Calculated properties

formula	space group	system	functional	remark	result
tetragonal zirconium germanate	I-4m2	+4.5% isotropic strain within the (110) plane	LDA	-	strain energy 32.96 meV atom⁻¹; mean biaxial stress (tension positive) 9.641 GPa
monoclinic Sn4Ge4SeTe7	Cm	-2.25% biaxial strain in (100), no Poisson relaxation	PBEsol	-	strain energy 9.860 meV atom⁻¹; mean biaxial stress (tension positive) -2.505 GPa
rhombohedral TiSiC2	R3m	+1.2% [0001] uniaxial strain	LDA	-	strain energy 1.746 meV atom⁻¹; uniaxial stress σ (positive in tension) 4.147 GPa
BaNiO3-type barium titanium sulfide	-	+1% [1-100] uniaxial strain, lateral dimensions fixed	SevenNet-0+D3(BJ) (machine-learned potential)	-	strain energy 0.552 meV atom⁻¹; uniaxial stress σ (positive in tension) 0.776 GPa
K3RbSeTe4	Imm2	-1% biaxial strain in the (001) plane	PBE	-	strain energy 1.027 meV atom⁻¹; mean biaxial stress (tension positive) -0.272 GPa
cubic manganese gallium nitride	Pm-3m	+0.5% isotropic strain within the (001) plane	MACE-MPA-0 (machine-learned potential)	-	strain energy 0.427 meV atom⁻¹; mean biaxial stress (tension positive) 1.236 GPa
chalcopyrite copper gallium diselenide	-	-1.2% isotropic strain within the (001) plane	PBE+D3(BJ)	-	strain energy 1.583 meV atom⁻¹; mean biaxial stress (tension positive) -0.972 GPa
ordered WSe1.5S0.5	-	free-standing 2D crystal, biaxially strained in plane by +1%	GFN1-xTB (tight binding)	-	strain energy 2.384 meV atom⁻¹; average in-plane stress σ2D (+ tensile, − compressive) 1.218 N/m
MnP-type NiSi	Pnma	+2.4% biaxial strain in the (001) plane, other dimensions held	GFN1-xTB (tight binding)	doubtful: it relaxed to a cell whose proportions differ from the given one's by over 8%	strain energy 10.45 meV atom⁻¹; mean biaxial stress (tension positive) 4.492 GPa
monoclinic Al6Co2RhRu3	Cm	-2.4% isotropic strain within the (001) plane	PBE	-	strain energy 20.30 meV atom⁻¹; mean biaxial stress (tension positive) -10.86 GPa
wurtzite ZnO	P63mc	+1.2% uniaxial strain along [0001]	LDA	-	strain energy 0.723 meV atom⁻¹; uniaxial stress σ (positive in tension) 1.693 GPa
wurtzite InAs	P63mc	-3% biaxial strain in the (0001) plane	PBEsol	-	strain energy 19.59 meV atom⁻¹; mean biaxial stress (tension positive) -3.842 GPa
monoclinic ordered In0.5Ga0.5N	Cm	+3% [100] uniaxial strain	GFN1-xTB (tight binding)	-	strain energy 4.166 meV atom⁻¹; uniaxial stress σ (positive in tension) 2.997 GPa
trigonal ordered CdS0.5Te0.5	P3m1	+3% isotropic strain within the (0001) plane	LDA	-	strain energy 13.07 meV atom⁻¹; mean biaxial stress (tension positive) 2.346 GPa
trigonal CSi3	P3m1	+2.4% [0001] uniaxial strain, lateral dimensions fixed	PET-OMAD-S (machine-learned potential)	-	strain energy 7.914 meV atom⁻¹; uniaxial stress σ (positive in tension) 7.080 GPa
orthorhombic Al6Cu3IrRu4	Amm2	+0.5% isotropic strain within the (001) plane	PET-MAD-S 1.6 (machine-learned potential)	-	strain energy 0.704 meV atom⁻¹; mean biaxial stress (tension positive) 1.748 GPa